Na9Li4Fe3Zr3Ti5O27 [P3]; r2SCAN meta-GGA; gain of a non-collinear order over the lowest collinear one 20.4 meV per magnetic atom; gain of a non-collinear order with the crystal held 30.9 meV per magnetic atom; gain of a non-coplanar order over the lowest flat or collinear one 0.0 meV per magnetic atom; gain of the lowest order found, collinear or not, over the try's own 20.4 meV per magnetic atom; angle between the nearest spins that lie on no one line 120 °; net moment per magnetic atom with spins free to turn 0.00 μB
WFe2CoP2 [Pmn21]; r2SCAN meta-GGA; gain of a non-collinear order over the lowest collinear one 0.0 meV per magnetic atom; gain of a non-collinear order with the crystal held 0.0 meV per magnetic atom; gain of a non-coplanar order over the lowest flat or collinear one 0.0 meV per magnetic atom; gain of the lowest order found, collinear or not, over the try's own 0.0 meV per magnetic atom; net moment per magnetic atom with spins free to turn 1.60 μB; magnetisation with spins free to turn 0.80 T